With DFT (PBE), we obtain for a (001)-oriented surface of Li2TiF6 (space group P4_2/mnm) (film thickness 18.1 Å) a surface energy σ of 0.21 J/m2.

With DFT (PBE), we obtain for a Cu_Pd center in PdNiAuAg (space group Cm) (25% Cu doping) a net spin magnetisation per cell of 0.996 μB and a largest local magnetic moment (spin contribution) of 0.292 μB.

With PBE+D3(BJ), we obtain for a Fe_Ga center in InGaTe2 (space group P-6m2) (substituted fraction x = 1/8) a unit-cell parameter a of 4.205 Å, a lattice parameter c of 16.75 Å, an average distance from the dopant site to its 4 nearest neighbors of 2.530 Å and a per-atom volume change ΔV/V_0 of -1.248 %.

Calculations on a Si_Ga center in GaSb (space group P3m1) (substituted fraction x = 1/18) with r2SCAN meta-GGA (remark: doubtful) yield a ΔE_sub of 1.39 eV.